According to HSE06-D3(BJ)//r²SCAN+rVV10, the etch step (*Ge)2(*GeH)GeH + H2O(g) + NH3(g) → (*Ge)2(*GeH)Ge(OH) + H2(g) + NH3(g) (H2O replacing H, with NH3 as the proton's relay) on Ge(100)(2×1) with two H atoms per dimer (one on each Ge) (1.28 nm² surface cell) (remark: its k-points omit Γ, so the gap may be too wide) has a theoretical pre-reaction bandgap of the thin slab with surface states of 1.74 eV, a HOMO level of the slab before the etch step (E_vac = 0) of -5.11 eV, an E_LUMO − E_vac of the slab before reaction of -3.36 eV, a theoretical E_gap (thin slab, incl. surface states, TS) of 1.68 eV, a theoretical band gap E_g of the thin slab after reaction (surface states included, any gas-phase product removed) of 1.75 eV and a top of the slab's occupied states relative to vacuum at the end of the step, with any evolved gas removed of -5.14 eV.
According to optB88-vdW//rev-vdW-DF2, AlCpCl2 adsorbed on Al/Ir-terminated IrAl(110) (remark: the same calculation in rev-vdW-DF2 missed its lab check on binding energies) has an adsorption Gibbs free energy ΔG_ads(T, p) at T = 200 °C and p = 10 Pa, harmonic approximation of -1.41 eV, an adsorption Gibbs free energy ΔG_ads(T, p) at T = 300 °C and p = 10 Pa, harmonic approximation of -1.10 eV and an adsorption Gibbs free energy ΔG_ads(T, p) at T = 400 °C and p = 10 Pa, harmonic approximation of -0.79 eV.
At the optB88-vdW//r²SCAN+rVV10 level, the reaction MoO2(acac)2 → C10H13MoO6* + H* (by C-H scission; MoO2(acac)2 = bis(acetylacetonato)dioxomolybdenum) on bare W(110) surface (1.48 nm² supercell) (remark: r2SCAN+rVV10 missed its lab check on barriers; other bonds change too) shows an apparent activation energy relative to the separated reactants of -5.18 eV and a maximum activation energy from any minimum along the reaction path of 0.33 eV.
According to r²SCAN+rVV10, the reaction C4H7O2* + H* → C3H8 + CO2* at a full inhibitor layer of butanoic acid (bound by nPrCOOH + OH* → C4H7O2* + H2O; 4.5 per nm²) on a-Al2O3 (7.2 OH/nm²) (1.11 nm² supercell) (remark: this method missed its lab check on layers' densities and losses; one patch of a glass that a learned potential made; the slab has a lower form) has an energy barrier of 2.53 eV.
At the LAK on r²SCAN geometries level, a Zn atom (bonded to 4 O at 1.95 to 2.01 Å) in amorphous In-Ga-Zn-O (In:Ga:Zn = 4:2:3) (quenched structure 1, no defects) (remark: such values missed their lab check; a learned potential made the glass) shows an electric quadrupole interaction constant C_Q(⁶⁷Zn) of 9.9 MHz.
According to LAK with a full core hole on r²SCAN geometries, an O atom (neighbours Ga at 1.82 Å (which has 4 O), Zn at 1.98 Å (5 O), In at 2.14 Å (4 O); 2.4 Å from the defect) at an O vacancy (charge 0; the missing O was bonded to 1 In and 2 Ga; nearest metals Ga at 1.6 Å, In at 1.7 Å, Ga at 2.5 Å, Zn at 3.0 Å and Ga at 3.5 Å) in amorphous InGaZnO4 with a low mass density of 5.53 g cm⁻³ (broadening of 1 eV, energy axis shifted so the ZnO peak matches experiment) (remark: such values missed their lab check; a learned potential made the glass) has an oxygen K-edge XAS onset (0.25 Mb cross-section threshold) of 531.72 eV, an O K-edge XAS intensity-weighted average energy (IWAE, 528–548 eV) of 538.23 eV and an oxygen K-shell absorption peak energy E_p (only peak) of 535.0 eV.
At the PBEsol level, randomly placed Ti atoms on Al sites in titanium aluminide (P4/mmm) (Al-site fraction 6%, overall site fraction 2.9/100) shows a typical Al–Al nearest-neighbor distance of 2.80 Å, a typical distance d(Al–Ti) to the closest Ti atom of 2.80 Å and a typical Ti–Ti nearest-neighbor distance of 2.79 Å.
According to harmonic transition-state theory on RPBE//rev-vdW-DF2, the reaction SiHI2* → SiHI* + I* on Si-terminated ZrSi2(021) (axes c < a < b) has a log10 of the forward rate coefficient in s⁻¹ at 200 °C of 11.0, a log10 of the forward rate coefficient in s⁻¹ at 300 °C of 11.3, a log10 of the forward rate coefficient in s⁻¹ at 400 °C of 11.5 and a log10 of the reverse rate coefficient in s⁻¹ per surface site at 300 °C, for unit coverages of the reacting species of 3.9.
At the r2SCAN level, ZrO2:Y (6.25 cat%) in the monoclinic P21/c phase with compensating V_O on 1.56% of sites (in-plane lattice fixed to the polar phase's (001) plane at +2% biaxial strain, most stable orientation of this phase, one Zr30Y2O63 special quasirandom structure) (remark: not checked against measurements) shows a mean static dielectric constant at fixed strain of 19.7, a clamped out-of-plane static permittivity, with the long and twofold axes both in the film plane of 21.9, an average high-frequency dielectric constant ε_∞ of 4.74, a smallest eigenvalue of the static ε_r tensor at zero strain change of 17.0, an intermediate principal static dielectric constant at constant strain of 20.1 and a largest principal static ε_r at constant strain of 22.0.
According to LAK on r²SCAN geometries, a Zn atom (bonded to 4 O; 3.96 Å from the defect) at interstitial H (charge +1; as a hydroxyl; nearest metals Zn at 2.3 Å, Ga at 2.4 Å, Zn at 2.9 Å, Zn at 3.0 Å and In at 3.0 Å) in amorphous In-Ga-Zn-O (In:Ga:Zn = 2:1:1) (remark: such values missed their lab check; a learned potential made the glass; the structure isn't a minimum in HSE06) has an electric quadrupole interaction constant C_Q(⁶⁷Zn) of 17.5 MHz.
According to r²SCAN+rVV10, a surface O atom (bonded to Si, and to Al of the adsorbate; level with the adsorbate-free surface's top heavy atom; one of 2 alike) beside the adsorbed product of the step O-H* + O-AlMe2* → (O)2AlMe* + CH4 (earlier: AlMe3 monomer binds at O-H and loses Me as CH4) on amorphous SiO2 with 4.1 OH per nm² (coverage 0.69 per nm²) (remark: one small patch, and a learned potential made the glass; the surface is metastable, as it has a lower form; the product may have lower forms) has a d(O–Si) of 1.59 Å and an O–Al bond length to the adsorbate of 1.69 Å.
At the scalar-relativistic CCSD(T) level, the Li + B system (two neutral atoms in free space) (lowest electronic state found, relative to the separated-atom limit) (remark: not checked against measurements) shows a V(r = 0.6 Å) of 35.78 eV, a V(r = 0.7 Å) of 23.23 eV, a V(r = 0.8 Å) of 16.07 eV, a V(r = 0.9 Å) of 11.50 eV, a V(r = 1 Å) of 8.217 eV and a V(r = 1.1 Å) of 5.694 eV.